DFT results

According to ωB97M-V/SMD//B3LYP-D4, the first transition state in the aqueous cleavage of the Ge-Ge bond of Ge(GeH3)(OH)2-GeH3 (a cluster model of germanium) by HF with H3O⁺ (3 further explicit waters, etchant at 1 mol/L, its parts already together, associative path; at this point: Ge-F forms and 2 H transfers) has a Wiberg bond order between the central Ge and the leaving Ge of 0.95, an intrinsic atomic orbital partial charge on the central germanium atom of 0.87 e, a partial charge on the leaving germanium from intrinsic atomic orbital analysis of 0.32 e and a forming-bond Ge–F Wiberg index of 0.24.

At the ωB97M-V/SMD//B3LYP-D4 level, the first intermediate in the aqueous cleavage of the Ge-Ge bond of GeH2(OH)-GeH3 (a cluster model of germanium) by HF (3 further explicit waters, etchant at 1 mol/L, associative path; at this point: adduct) shows a Wiberg bond order between the central Ge and the leaving Ge of 0.97, an intrinsic atomic orbital partial charge on the central germanium atom of 0.71 e, a partial charge on the leaving germanium from intrinsic atomic orbital analysis of 0.27 e and a Wiberg bond index of the newly formed Ge–F bond of 0.46.

At the ωB97M-V/SMD//B3LYP-D4 level, the first intermediate in the aqueous cleavage of the Ge-Ge bond of Ge(GeH3)(OH)2-GeH3 (a cluster model of germanium) by HF (3 further explicit waters, etchant at 1 mol/L, associative path; at this point: adduct) shows a Wiberg bond order between the central Ge and the leaving Ge of 0.93, an intrinsic atomic orbital partial charge on the central germanium atom of 0.96 e, a partial charge on the leaving germanium from intrinsic atomic orbital analysis of 0.25 e and a Wiberg bond index of the newly formed Ge–F bond of 0.34.

According to ωB97M-V/SMD//B3LYP-D4, the intermediate in the aqueous cleavage of the Ge-Ge bond of Ge(GeH3)(OH)2-GeH3 (a cluster model of germanium) by HF2⁻ (3 further explicit waters, etchant at 1 mol/L, associative path; at this point: adduct) has a Wiberg bond order between the central Ge and the leaving Ge of 0.93, an intrinsic atomic orbital partial charge on the central germanium atom of 0.94 e, a partial charge on the leaving germanium from intrinsic atomic orbital analysis of 0.25 e and a Wiberg bond index of the newly formed Ge–F bond of 0.35.

At the ωB97M-V/SMD//B3LYP-D4 level, the second intermediate in the aqueous cleavage of the Ge-Ge bond of GeF3-GeH3 (a cluster model of germanium) by water (3 further explicit waters, in pure water, associative path; at this point: adduct) shows a Wiberg bond order between the central Ge and the leaving Ge of 0.90, an intrinsic atomic orbital partial charge on the central germanium atom of 1.43 e and a partial charge on the leaving germanium from intrinsic atomic orbital analysis of 0.28 e.

At the ωB97M-V/SMD//B3LYP-D4 level, the intermediate in the aqueous cleavage of the Ge-Ge bond of Ge(GeH3)3-GeH3 (a cluster model of germanium) by HF2⁻ (3 further explicit waters, etchant at 1 mol/L, direct path with no adduct; at this point: with the bond broken and a new group on the center) shows a Wiberg bond order between the central Ge and the leaving Ge of 0.08, an intrinsic atomic orbital partial charge on the central germanium atom of 0.40 e, a partial charge on the leaving germanium from intrinsic atomic orbital analysis of -0.32 e and a Wiberg bond index of the newly formed Ge–F bond of 0.44.

According to ωB97M-V/SMD//B3LYP-D4, the second transition state in the aqueous cleavage of the Ge-Ge bond of GeH(OH)2-GeH3 (a cluster model of germanium) by HF2⁻ (3 further explicit waters, etchant at 1 mol/L, associative path; at this point: Ge-Ge breaks) has a Wiberg bond order between the central Ge and the leaving Ge of 0.11, an intrinsic atomic orbital partial charge on the central germanium atom of 1.51 e and a partial charge on the leaving germanium from intrinsic atomic orbital analysis of -0.37 e.

According to ωB97M-V/SMD//B3LYP-D4, the transition state in the aqueous oxidation of the Ge-Ge bond of GeH2(GeH3)-GeH3 (a cluster model of germanium) by H2O2 with H3O⁺ (3 further explicit waters, etchant at 1 mol/L, its parts already together, one-step oxidation; at this point: 2 Ge-O bonds form, Ge-Ge breaks, O-O breaks and H transfer) (remark: probably too high, as this functional overestimates saddles with a long O-O bond) has a Wiberg bond order between the central Ge and the leaving Ge of 0.77, an intrinsic atomic orbital partial charge on the central germanium atom of 0.21 e, a partial charge on the leaving germanium from intrinsic atomic orbital analysis of 0.36 e and a forming-bond Ge–O Wiberg index of 0.20.

At the ωB97M-V/SMD//B3LYP-D4 level, the second transition state in the aqueous oxidation of the Ge-Ge bond of GeH2(OH)-GeH3 (a cluster model of germanium) by H2O2 (3 further explicit waters, etchant at 1 mol/L, multistep oxidation; at this point: Ge-O forms, Ge-Ge breaks and O-O breaks) shows a Wiberg bond order between the central Ge and the leaving Ge of 0.75, an intrinsic atomic orbital partial charge on the central germanium atom of 0.79 e and a partial charge on the leaving germanium from intrinsic atomic orbital analysis of 0.24 e.

At the ωB97M-V/SMD//B3LYP-D4 level, the first transition state in the aqueous cleavage of the Ge-Ge bond of Ge(GeH3)(OH)2-GeH3 (a cluster model of germanium) by water (helped by NH3) (3 further explicit waters, etchant at 1 mol/L, associative path; at this point: Ge-O forms and H transfer) shows a Wiberg bond order between the central Ge and the leaving Ge of 0.93, an intrinsic atomic orbital partial charge on the central germanium atom of 0.92 e, a partial charge on the leaving germanium from intrinsic atomic orbital analysis of 0.24 e and a forming-bond Ge–O Wiberg index of 0.33.